| Compound | Space group | Functional | Remark | Calculated E$_{gap}$ [eV] | experimental value |
|---|---|---|---|---|---|
| Sn$_4$Zr$_3$Sb$_2$ | #5 | r2SCAN | - | 0.00 | - |
| ZnLiH$_3$ | #11 | HSE06 | - | 4.54 | - |
| RhHgF$_6$ | #148 | HSE06 | - | 2.15 | - |
| SnTeSe$_4$ | #10 | HSE06 | - | 0.22 | - |
| In$_2$PdSrGe | #107 | HSE06 | - | 0.00 | - |
| Fe$_2$YAsN | #63 | r2SCAN | - | 0.00 | - |
| LuMn2O5 | Pbam | HSE06 | - | 3.04 | - |
| TaTlFr$_2$O$_4$ | #44 | HSE06 | - | 4.66 | - |
| V$_4$O$_{13}$P$_2$ | #1 | HSE06 | - | 2.63 | - |
| InTaO$_4$ (indium tantalate) | #109 | HSE06 | - | 4.39 | - |
| monoclinic AgMnBr4 | C2/m, monoclinic | HSE06 | - | 0.00 | - |
| Au$_3$Pd$_{12}$Rh | #123 | r2SCAN | - | 0.00 | - |
| AlLaH$_6$ | #166 | HSE06 | - | 3.36 | - |
| C16H24MnN6O10S4 | P-1 | HSE06 | - | 3.46 | - |
| Pu$_3$BrCl$_7$ | #156 | HSE06 | - | 0.14 | - |
| hexagonal dysprosium(III) oxide | - | HSE06 | 4f levels left out | 5.75 | Dy2O3 (Ia-3): band gap 4.9 eV |
| Pu$_2$Br$_4$Cl | #166 | HSE06 | - | 0.00 | - |
| La$_2$IBr$_5$ | #6 | HSE06 | - | 4.17 | - |
| LaPb$_2$KSe$_4$ | #10 | r2SCAN+rVV10 | - | 1.60 | - |
| Na5UTe5 | C2/m | HSE06 | - | 1.06 | - |
| MnHgKBr$_5$ | #15 | r2SCAN+U+rVV10 | - | 1.90 | - |
| URbOSe$_2$ | #11 | HSE06 | - | 2.65 | - |
| NpCeRb$_2$S$_4$ | #10 | HSE06 | - | 2.10 | - |
| RuTl$_2$NaCl$_6$ | #225 | HSE06 | - | 1.66 | - |